Simulation summary

formula; symmetry; case; method; remark; result
polar o-phase (Pca21) HfO2 (101) film with 16 layers of metal ions and vacuum on both sides; -; polar axis c, bare, faces named by its polarization as cut; r2SCAN+rVV10; "not checked against measurements; the film left that phase as it relaxed, and what it became depends on the search; the phase may yet survive in DFT; a lower form may have been missed"; "d_7,8 (cation layers numbered from the P+ surface) 1.650 angstrom; d_8,9 (cation layers numbered from the P+ surface) 2.018 angstrom; d_9,10 (cation layers numbered from the P+ surface) 1.590 angstrom; d_10,11 (cation layers numbered from the P+ surface) 2.046 angstrom; d_11,12 (cation layers numbered from the P+ surface) 1.563 angstrom; d_12,13 (cation layers numbered from the P+ surface) 2.079 angstrom"
SiH3N(CH3)2 adsorbed on Si-terminated IrSi(011) (axes b < a < c) precovered with 3.8 PF3 per nm²; -; 1.57 nm² cell; r2SCAN+rVV10//rev-vdW-DF2; the same calculation in rev-vdW-DF2 missed its lab check on clean surfaces; chemisorption or physisorption energy (negative if bound) -0.92 eV
reaction Ru(CH3)* + H* → Ru* + CH4* on Ru(0001); -; -; optB88-vdW//rev-vdW-DF2; "the same calculation in rev-vdW-DF2 missed its lab check; only an estimate, as no saddle converged"; activation energy relative to the separately adsorbed reactants 0.84 eV
rs-AlN with 33.3 cation% Sc; -; stress-free, one quasi-random Al32Sc16N48 cell; r²SCAN; the same calculation in r2SCAN+rVV10 missed its lab check; relative energy with respect to the wurtzite phase 147.4 meV per formula unit
OH-terminated a-Al2O3 (7.2 groups/nm²) following O–H* + Mo[NC(CH3)3]2[N(CH3)2]2(g) → O–Mo[NC(CH3)3]2[N(CH3)2]* + HN(CH3)2(g); -; reaction Mo(NtBu)2(NMe2)* + H2 → MoH(NtBu)2* + HNMe2, 2.22 nm² cell; r2SCAN+rVV10; "one patch of a glass that a learned potential made; the precursor's own reaction is doubtful; the slab has a lower form"; zero-point energy difference between the transition state and the separated reactants 0.14 eV
interstitial O in amorphous InGaZnO4; -; at a site where it rests at charge 0 as a peroxide ion, with O bonded to Ga at 1.94 Å, In at 2.21 Å, and O bonded to In at 2.10 Å, Zn at 2.17 Å, Fermi level at the conduction band minimum, against ½O2; HSE; "a learned potential made the glass; not checked against measurements, and a related check on crystals missed; a single hole may be bound too weakly; one site in one model"; energy required to form the defect in charge state -1 0.07 eV
MoSi2; I4/mmm; W impurity, rich limits set by the pure elements or spontaneous vacancies, ignoring other compounds; PBEsol on r2SCAN geometries; "the same calculation in r2SCAN missed its lab check; may not be converged with the cell's size; this route is in doubt"; "activation energy for Mo-vacancy-mediated diffusion at equilibrium under Mo-rich conditions, referenced to the most stable site 10.45 eV; activation energy for Mo-vacancy-mediated diffusion at equilibrium under Si-rich conditions, referenced to the most stable site 8.65 eV"
gaseous TiCl3(acac); -; name: (acetylacetonato)trichlorotitanium; ωB97M-V//ωB97X-D3(BJ); -; "energy of the relaxed cation relative to the cation at the neutral geometry -0.56 eV; E(anion//anion) − E(anion//neutral) -0.53 eV"
single Ti dopant replacing a host atom 3.0 Å under the Mo(100) surface; -; -; BEEF-vdW on rescaled rev-vdW-DF2 geometries; the same calculation in rev-vdW-DF2 missed its lab check on pure metals; "substitution energy E_sub (Ti on the Mo site, elemental solid reference states) -0.86 eV; E_seg (vs. equivalent site 4.6 Å deep, negative when this site is preferred) -0.33 eV"
gas-phase reaction Ni(CH2CHCH2)Cp → NiHCp + CH2CCH2; -; -; PBE0-D3(BJ); "the same calculation in ωB97M-V missed its lab check on main-group barriers; the saddle lies below the separated products; a bond opens before this saddle, over an unknown barrier; the products need a change of spin"; "single-step activation enthalpy at 298 K 143.5 kJ mol⁻¹; ΔS‡ at 298 K and 1 bar for one step 12 J/(mol K)"
α-cristobalite SiO2(101) with a single-silanol density of 4.9 nm⁻²; -; "band of the rock of CH3 bonded to C (mixed with the C-C stretch of CH3 bonded to C; the 3rd highest in wavenumber of 4 such; 6 modes per cell) at the reacting site after the step O-H* + Mo(NtBu)2(NMe2)2 → O-Mo(NtBu)2(NMe2)* + HNMe2, 1.6 nm² cell"; r2SCAN+rVV10; "such values missed their lab check in r2SCAN+rVV10; the product may have lower forms"; "intensity-weighted band center in the harmonic approximation 931 cm-1; harmonic frequency ω of the deuterated analog (D for H) 738 cm-1"
gas-phase IrF6 + SiCl4 ligand-exchange product complex before dissociation into IrClF5 and SiCl3F; -; quartet; ωB97X-D3(BJ); -; "d(Ir–F) for the bond broken by the reaction 4.21 angstrom; Mayer bond order of the Ir–F bond broken in the reaction 0.00; d(Si–Cl) for the bond broken by the reaction 4.20 angstrom; Mayer bond order of the Si–Cl bond broken in the reaction 0.00; Ir–Cl distance (bond formed in the reaction) 2.19 angstrom; Ir-Cl Mayer bond order (bond formed by the reaction) 1.19"
ZnO:Be (P63mc, [Be] = 2.6×10²¹ cm⁻³, 6.25% of Zn sites); -; periodic array of neutral dopants, at the undoped r2SCAN lattice, no spin-orbit coupling; LAK on r2SCAN geometries; not checked against measurements; ratio of free-carrier concentration in the host bands to dopant concentration 0.00
amorphous Si3N4 with 4.3 NH2 and 4.3 NH per nm²; -; "(cyclopentadienyl)tris(dimethylamido)hafnium adsorbed on a full inhibitor layer of acetic acid (bound by AcOH + NH2* → C2H3O2* + NH3; 4.3 per nm²), less one molecule per cell,, 1.16 nm² cell"; transition-state theory on optB88-vdW//r2SCAN+rVV10; "not checked against measurements; one patch of a glass that a learned potential made; the slab has a lower form; with estimated vibrations"; "Arrhenius activation energy of molecular desorption at 250 °C 1.04 eV; 150 °C rate constant for desorption as the intact molecule, as log10(k/s⁻¹) 6.7; 250 °C rate constant for desorption as the intact molecule, as log10(k/s⁻¹) 9.1; 350 °C rate constant for desorption as the intact molecule, as log10(k/s⁻¹) 10.7"
W (110), bare; -; tricarbonyl(cycloheptatriene)molybdenum adsorbed, 1.13 nm² cell; transition-state theory on rev-vdW-DF2//r2SCAN+rVV10; "this method missed its lab check on desorption; the adsorbed molecule has a nearly broken bond"; "Arrhenius activation energy of molecular desorption at 250 °C 5.87 eV; 150 °C rate constant for desorption as the intact molecule, as log10(k/s⁻¹) -48.5; 250 °C rate constant for desorption as the intact molecule, as log10(k/s⁻¹) -35.1; 350 °C rate constant for desorption as the intact molecule, as log10(k/s⁻¹) -26.1; 450 °C rate constant for desorption as the intact molecule, as log10(k/s⁻¹) -19.6"
gaseous Ga(GeH3)Cl2; -; name: dichloro(germyl)gallium; binary-encounter-Bethe (BEB) theory on Hartree-Fock orbitals with an ωB97M-V threshold; not checked against measurements; "total cross section for ionization by electron impact at 100 eV 12.5 Å²; total cross section for ionization by electron impact at 200 eV 9.73 Å²; total cross section for ionization by electron impact at 500 eV 5.72 Å²; total cross section for ionization by electron impact at 1000 eV 3.51 Å²"
reconstruction of the clean β-phase Ga2O3 (010) face, after HF adsorption (5.1 molecules nm⁻²); -; 1.37 nm² cell; HSE06//r2SCAN+rVV10; a rebuilt layer, which a real surface needn't reach; vacuum level offset between the modified and unmodified surfaces (modified minus unmodified), referenced to the bulk-like region of the slab -0.06 eV
sinoite (Si2N2O); -; B_Si–H_i center, charge -1, spin 1/2, about C1 symmetry, nucleus: B with 1 O at 1.48 Å and 3 N at 1.59 to 1.61 Å, part of the defect, 2.97 Å from the atom with the most spin; PBEsol on HSE06 geometries; this charge is never the stable one; "a_iso(¹¹B) -0.33 MHz; axial part b of the boron-11 hyperfine tensor (where A∥ = a + 2b) 0.84 MHz; boron-11 quadrupole coupling constant (QCC) 0.26 MHz; net unpaired spin inside the atomic Voronoi polyhedron 0.001 electrons"
the gas-phase reaction Rh(acac)3 + HF → RhF(acac)2 + Hacac; -; acac: acetylacetonato; ωB97M-V//PBE0-D3(BJ); not checked against measurements; "heat of reaction at 298 K (ΔH, negative if exothermic) 155.1 kJ mol⁻¹; reaction Gibbs energy, ΔrG, at T = 298 K and p = 1 bar 129 kJ mol⁻¹; reaction Gibbs energy, ΔrG, at T = 500 K and p = 1 bar 110 kJ mol⁻¹; reaction Gibbs energy, ΔrG, at T = 700 K and p = 1 bar 91 kJ mol⁻¹"
clean GaAs(001) with the β2(2×4) reconstruction; -; neutral Al atom on Ga's site, 2.55 nm² cell; HSE06-D3(BJ)//r2SCAN+rVV10; r2SCAN+rVV10 missed its lab check; "segregation energy from the sixth atomic layer to the second atomic layer (a fourfold site) (negative if favourable) 0.01 eV; segregation energy from the sixth atomic layer to the second atomic layer (a threefold site) (negative if favourable) 0.26 eV; fourth-layer segregation energy, referenced to the sixth layer, negative if favourable 0.00 eV"
Si22C22O33H66 model of organosilicate glass (SiCOH) with a methyl-to-silicon ratio of 1; -; one Xe atom; rev-vdW-DF2 on r2SCAN+rVV10 geometries; "not checked against measurements; the glass is a bond-switching model; in some cells what the saddle joins is unconfirmed, or the barrier is only a lower bound for its path, or one of the path's saddles is unconfirmed, so the barrier may be too low, or a lower path may be missing, or the top is approximate, as no saddle converged"; "median permeation barrier over 5 cells (highest point on the lowest-barrier path through the glass, relative to the free gas) 0.52 eV; median percolation barrier for diffusion through 5 glass cells, each measured from its deepest site 0.61 eV"
rutile GeO2; P42/mnm; vacancy of Ge next to a vacancy of O, charge -1, spin 1/2, about Cs symmetry, nucleus: Ge with 6 O at 1.87 to 1.90 Å, 1.9 Å from the atom with the most spin; DD-PBE0 on HSE06 geometries; -; "⁷³Ge NQCC (eQV_zz/h) 13.5 MHz; net unpaired spin inside the atomic Voronoi polyhedron -0.008 electrons"
a-InGaZnO (In:Ga:Zn = 5:1:3); -; "O atom (bonded to 3 In and 1 Zn; 3.94 Å from the defect) at an O vacancy holding one H (charge +1; as H on metal; the missing O was bonded to 3 In and 1 Zn; nearest metals In at 2.0 Å, In at 2.2 Å, Zn at 2.2 Å, In at 2.7 Å and In at 3.5 Å)"; HSE06 on r2SCAN geometries; "such values missed their lab check; a learned potential made the glass"; ¹⁷O quadrupole coupling C_Q (eQV_zz/h) 1.95 MHz
CH3CH(CH2)NCHCHNCH(CH3)CH3* → CH3CH(CH3)NCHCHNC(CH2)CH3* + H* step on the Ni-terminated δ-Ni2Si(100) slab (axes b < a < c); -; -; rev-vdW-DF2; not checked against measurements; reaction energy E_rxn, non-interacting separate adsorbates -0.37 eV